Simulation summary

At the GGA-PBEsol level, the (311) surface of L12 Pt3Ag (d_slab = 7.1 Å) (remark: doubtful) shows an electronic DOS in a window of about ±0.2 eV centered on the Fermi energy of 1.209 states/eV per atom.
According to HSE, the (010) surface of Ba3Ga2Ge2 (Immm) (5.0 Å film) has an electronic DOS in a window of about ±0.2 eV centered on the Fermi energy of 0.932 states/eV per atom.
At the GGA-PBEsol level, the (100) surface of YCu4As2 (P4_2/mnm) (d_slab = 11.0 Å) shows an electronic DOS in a window of about ±0.2 eV centered on the Fermi energy of 0.275 states/eV per atom.
At the BLYP level, SrCa2Ga2 (P4/mbm) (remark: doubtful) shows an electronic DOS in a window of about ±0.2 eV centered on the Fermi energy of 0.652 states/eV per atom.
According to r²SCAN, the (100) surface of MgPdAu6 (I4/mmm) (d_slab = 4.0 Å) has an electronic DOS in a window of about ±0.2 eV centered on the Fermi energy of 0.442 states/eV per atom.
At the r²SCAN level, a slab cut parallel to the (010) plane of W2Ga2Al7 (~12 Å thick, indexed on the ordered crystal's axes, outermost Ga replaced by Cd) shows an electronic DOS in a window of about ±0.2 eV centered on the Fermi energy of 0.464 states/eV per atom.
At the r2SCAN+rVV10 level, the (100) surface of MgSc2Sn2 (P4/mbm) (d_slab = 7.4 Å) shows an electronic DOS in a window of about ±0.2 eV centered on the Fermi energy of 0.602 states/eV per atom.
According to MS2, the (311) surface of Te (Pm-3m) (d_slab = 9.5 Å) (remark: doubtful) has an electronic DOS in a window of about ±0.2 eV centered on the Fermi energy of 0.395 states/eV per atom.
At the r2SCAN+rVV10 level, Ti2NiAs (P2_1/m) shows an electronic DOS in a window of about ±0.2 eV centered on the Fermi energy of 0.721 states/eV per atom.
According to r²SCAN, a slab cut parallel to the (110) plane of CrTi2Te4 (~7 Å thick, indexed on the ordered crystal's axes, outermost Te replaced by Se) has an electronic DOS in a window of about ±0.2 eV centered on the Fermi energy of 0.272 states/eV per atom, a spin polarisation in the vicinity of the Fermi level of 99.98 % and a maximum local spin moment of 3.742 μB.
At the LDA level, the (11-20) surface of V4AlC2P (P-6m2) (d_slab = 4.4 Å) shows an electronic DOS in a window of about ±0.2 eV centered on the Fermi energy of 0.737 states/eV per atom.
According to r2SCAN+SOC, a (0001) film of Li (about 15 Å thick, with Mg for the outermost Li) has an electronic DOS in a window of about ±0.2 eV centered on the Fermi energy of 0.487 states/eV per atom.
According to r2SCAN+D3(BJ)+SOC, the (110) surface of Zr2Ta2Rh (I4/mmm) (d_slab = 9.4 Å) has an electronic DOS in a window of about ±0.2 eV centered on the Fermi energy of 0.824 states/eV per atom.
According to r²SCAN, the (10-10) surface of LuPtSn (P-62m) (d_slab = 19.1 Å) has an electronic DOS in a window of about ±0.2 eV centered on the Fermi energy of 0.424 states/eV per atom.
According to r²SCAN, the (110) surface of TaMnCo2 (Fm-3m) (d_slab = 6.2 Å) has an electronic DOS in a window of about ±0.2 eV centered on the Fermi energy of 0.744 states/eV per atom, a spin polarisation in the vicinity of the Fermi level of -29.57 % and a maximum local spin moment of 3.899 μB.
At the HSE level, the (110) surface of CoNiCu3Al5 (P4mm) (d_slab = 8.2 Å) shows an electronic DOS in a window of about ±0.2 eV centered on the Fermi energy of 0.268 states/eV per atom, a spin polarisation in the vicinity of the Fermi level of -5.96 % and a maximum local spin moment of 1.677 μB.